Simulation summary

r2SCAN-D4/SMD//B3LYP-D4 with 12 explicit outer waters gives the reaction [Ag(H2O)4]⁺ + NO3⁻ ⇌ [Ag(NO3)(H2O)3] + H2O in water (ligand, in any protonation state: nitrate) (remark: the same calculation in ωB97M-V/SMD missed its lab check; the method's mean absolute error on like measurements is 1.9 log units) a decadic logarithm of the complexation constant at 25 °C of -0.6.
DLPNO-CCSD(T)/CBS//B3LYP-D4 plus ωB97M-V/SMD solvation with no outer waters predicts that the aqueous-phase conversion of [Ga(H2O)6]³⁺ to [Ga(H2P2O7)(H2O)4]⁺ by uptake of H2P2O7²⁻ and loss of 2 H2O (ligand, in any protonation state: pyrophosphate) (remark: the same calculation in ωB97M-V/SMD missed its lab check; the method's mean absolute error on like measurements is 9.5 log units) has a decadic logarithm of the complexation constant at 25 °C of 22.1.
r2SCAN-D4/SMD//B3LYP-D4 with 12 explicit outer waters gives the aqueous-phase conversion of [In(H2O)6]³⁺ to [In(C7H3NO4)(H2O)4]⁺ by uptake of C7H3NO4²⁻ and loss of 2 H2O (ligand, in any protonation state: dipicolinate) (remark: the same calculation in ωB97M-V/SMD missed its lab check; the method's mean absolute error on like measurements is 1.9 log units; a structure keeps a stray imaginary mode) a decadic logarithm of the complexation constant at 25 °C of 17.1.
LC-ωPBE-D3(BJ)/SMD//B3LYP-D4 with no outer waters predicts that the reaction [Al(HO2)2(H2O)4]⁺ + HO2⁻ ⇌ [Al(HO2)3(H2O)3] + H2O in water (ligand, in any protonation state: peroxide) (remark: the same calculation in ωB97M-V/SMD missed its lab check; the method's mean absolute error on like measurements is 8.8 log units) has a decadic logarithm of the complexation constant at 25 °C of 12.7.
ωB97M-V/SMD//B3LYP-D4 with 12 explicit outer waters plus a DLPNO-CCSD(T) correction found without them predicts that the aqueous-phase conversion of [In(H2O)6]³⁺ to [In(C3H5NO2S)(H2O)4]⁺ by uptake of C3H5NO2S²⁻ and loss of 2 H2O (ligand, in any protonation state: L-cysteinate) (remark: the same calculation in ωB97M-V/SMD missed its lab check; the method's mean absolute error on like measurements is 2.3 log units) has a decadic logarithm of the complexation constant at 25 °C of 20.6.
r2SCAN-D4/SMD//B3LYP-D4 with no outer waters predicts that the binding of the CH2N5⁻ anion to [Mn(H2O)6]²⁺ yielding [Mn(CH2N5)(H2O)5]⁺ + H2O in water (ligand, in any protonation state: 5-aminotetrazolate) (remark: the same calculation in ωB97M-V/SMD missed its lab check; the method's mean absolute error on like measurements is 8.8 log units) has a decadic logarithm of the complexation constant at 25 °C of 5.0.
PBE0-D3(BJ)/SMD//B3LYP-D4 with no outer waters predicts that the aqueous equilibrium [Co(H2O)6]²⁺ + C2H3N3 ⇌ [Co(C2H3N3)(H2O)5]²⁺ + H2O (ligand, in any protonation state: 1,2,4-triazole) (remark: the same calculation in ωB97M-V/SMD missed its lab check; the method's mean absolute error on like measurements is 8.8 log units) has a decadic logarithm of the complexation constant at 25 °C of 2.4.
DLPNO-CCSD(T)/CBS//B3LYP-D4 plus ωB97M-V/SMD solvation with no outer waters predicts that the complexation reaction [ScF3(H2O)3] + F⁻ ⇌ [ScF4(H2O)2]⁻ + H2O in aqueous solution (remark: the same calculation in ωB97M-V/SMD missed its lab check; the method's mean absolute error on like measurements is 9.5 log units) has a decadic logarithm of the complexation constant at 25 °C of 16.1.
r2SCAN-D4/SMD//B3LYP-D4 with no outer waters gives the aqueous equilibrium [Co(H2O)6]³⁺ + C6H5O7³⁻ ⇌ [Co(C6H5O7)(H2O)3] + 3 H2O (ligand, in any protonation state: citrate) (remark: the same calculation in ωB97M-V/SMD missed its lab check; the method's mean absolute error on like measurements is 8.8 log units) a decadic logarithm of the complexation constant at 25 °C of 48.8.
r2SCAN-D4/SMD//B3LYP-D4 with no outer waters gives the reaction [Sn(H2O)5]²⁺ + C2H8N2 ⇌ [Sn(C2H8N2)(H2O)2]²⁺ + 3 H2O in aqueous solution (ligand, in any protonation state: ethylenediamine) (remark: the same calculation in ωB97M-V/SMD missed its lab check; the method's mean absolute error on like measurements is 8.8 log units) a decadic logarithm of the complexation constant at 25 °C of 14.9.
LC-ωPBE-D3(BJ)/SMD//B3LYP-D4 with no outer waters predicts that aqueous complex formation ([Ni(H2O)6]^2+ + C4H5NO4^2- = [Ni(C4H5NO4)(H2O)3] + 3 H2O) (ligand, in any protonation state: iminodiacetate) (remark: the same calculation in ωB97M-V/SMD missed its lab check; the method's mean absolute error on like measurements is 8.8 log units) has a decadic logarithm of the complexation constant at 25 °C of 24.7.
PBE0-D3(BJ)/SMD//B3LYP-D4 with no outer waters gives the formation of [Cu(C5H7O2)(H2O)4]⁺ from [Cu(H2O)6]²⁺ and C5H7O2⁻ with release of 2 H2O in aqueous solution (ligand, in any protonation state: acetylacetonate) (remark: the same calculation in ωB97M-V/SMD missed its lab check; the method's mean absolute error on like measurements is 8.8 log units) a decadic logarithm of the complexation constant at 25 °C of 20.6.